{"formula": "CaLiLuIn", "sg": "F-43m", "xc": "MS2", "remark": "doubtful: it includes the strain energy of another functional's geometry", "heat of formation [eV atom⁻¹]": -0.24}
{"formula": "CsRbKP", "sg": "F-43m", "xc": "r2SCAN", "heat of formation [eV atom⁻¹]": -0.29}
{"formula": "LiTl2GaF6", "sg": "P-3m1", "xc": "PBEsol", "heat of formation [eV atom⁻¹]": -2.35}
{"formula": "PtPdAgIn", "sg": "Pmmm", "xc": "PBEsol", "heat of formation [eV atom⁻¹]": -0.36}
{"formula": "MnNi2Pt9", "sg": "P-3m1", "xc": "r2SCAN", "remark": "doubtful", "heat of formation [eV atom⁻¹]": -0.23}
{"formula": "CuGeF6", "sg": "P-1", "xc": "r²SCAN-L", "remark": "doubtful: it includes the strain energy of another functional's geometry", "heat of formation [eV atom⁻¹]": -2.17}
{"formula": "Y6InBiC2", "sg": "Fm-3m", "xc": "r2SCAN", "heat of formation [eV atom⁻¹]": -0.76}
{"formula": "LiYPtPb", "sg": "F-43m", "xc": "PBEsol", "heat of formation [eV atom⁻¹]": -0.77}
{"formula": "La2NiRhGe6", "sg": "Amm2", "xc": "HSE06", "heat of formation [eV atom⁻¹]": -0.78}
{"formula": "Na2HgGeTeSSe2", "sg": "P1", "xc": "PET-OMAD-S (machine-learned potential)", "heat of formation [eV atom⁻¹]": -0.53}
{"formula": "SrSn2", "sg": "I4_1/amd", "xc": "LDA", "heat of formation [eV atom⁻¹]": -0.50}
{"formula": "PGaO2S", "sg": "P4mm", "xc": "r²SCAN+D3(BJ)", "heat of formation [eV atom⁻¹]": -0.90}